Calculated properties

| Formula | Theory | Remark | Result |
|---|---|---|---|
| Fe on Mo's site beside a vacancy of Te in free-standing monolayer 2H-MoTe2 | rev-vdW-DF2 | not checked against measurements | formation energy when neutral (from bcc Fe, bcc Mo and solid Te) 3.44 eV |
| an adatom of Cs on free-standing monolayer 2H-WSe2 | HSE06 | depends on the cell's size; not checked against measurements | formation energy for charge state q = 0, with μ_Cs from body-centered cubic Cs -0.43 eV |
| O on N's site beside O on N's site in free-standing monolayer h-BN | rev-vdW-DF2 | depends on the cell's size; a lower bound, as the guest's own compounds aren't counted; not checked against measurements | formation energy of the neutral defect under B-rich conditions, with μ_O referenced to O2 gas -4.45 eV; formation energy of the neutral defect under N-rich conditions, with μ_O referenced to O2 gas 0.65 eV |
| Ru_Se defect in a free-standing 2H-MoSe2 monolayer | r2SCAN+rVV10 | not checked against measurements | ΔHf of the neutral defect vs. hcp Ru and solid Se 4.61 eV |
| Se on S's site beside a vacancy of S across the layer in free-standing monolayer 2H-WS2 | rev-vdW-DF2 | a lower bound, as the guest's own compounds aren't counted; not checked against measurements | ΔHf(q = 0), W-rich, Se referenced to its elemental solid 1.01 eV; ΔHf(q = 0), S-rich, Se referenced to its elemental solid 3.50 eV |
| CO-substituted 1T-PtSe2 single layer, CO on the Se sublattice, free-standing | HSE06 | depends on the cell's size; a hybrid suits the metal reservoir poorly; not checked against measurements | formation energy when neutral (from graphite, O2 gas and solid Se) 0.73 eV |
| single antimony atom adsorbed on a suspended GaSe monolayer | rev-vdW-DF2 | not checked against measurements | formation energy for q = 0 with μ_Sb = E(bulk Sb) 2.66 eV |
| OH on Sb's site in free-standing monolayer antimonene (buckled honeycomb) | HSE06 | depends on the cell's size; not checked against measurements | formation energy when neutral (from O2 gas, H2 gas and solid Sb) -0.82 eV; E_form,0 with μ_Sb from the monolayer and the others from the elements -0.76 eV |